GaF3 in the amorphous phase, reaction Ga* + 3 F* + 2 Hacac(g) → Ga vacancy + GaF(acac)2(g) + 2 HF(g) at a top Ga atom (originally bonded to 5 F), cell area 1.39 nm²
functional: HSE06-D3(BJ)//r2SCAN+rVV10
remark: r2SCAN+rVV10 missed its lab check on which materials etch; one site of one small amorphous model
overall ΔE per removed atom: 1.72 eV

NiCl2(10-14), reaction Ni* + 2 Cl* + H2(g) → Ni vacancy + NiHCl(g) + HCl(g) at a top Ni atom (originally bonded to 5 Cl), 1.44 nm² cell
functional: ωB97M-V//r2SCAN+rVV10
remark: r2SCAN+rVV10 missed its lab check on which materials etch
overall ΔE per removed atom: 4.87 eV

ZnO(s) in P63mc, etch reaction ZnO(s) + 2 Hdmae(g) → Zn(dmae)2(g) + H2O(g) (dmae = 2-dimethylaminoethoxide)
functional: r2SCAN+rVV10
overall ΔE per removed atom: 1.01 eV

amorphous Al2O3 surface with an F coverage of 7.2 nm⁻², reaction Al* + 3 F* + Zn(C2H5)2(g) → Al vacancy + AlF2(C2H5)(g) + ZnF(C2H5)(g) at a top Al atom (originally bonded to 2 O and 2 F), cell area 1.11 nm²
functional: HSE06-D3(BJ)//r2SCAN+rVV10
remark: r2SCAN+rVV10 missed its lab check on which materials etch; one patch of a glass that a learned potential made; the surface is metastable, as it has a lower form
overall ΔE per removed atom: 3.73 eV